Task: estimate the r²SCAN result for potassium trichloride (P4/mmm).
Answer: density ρ 1.88 g cm⁻³ and E_coh per atom 2.33 eV/atom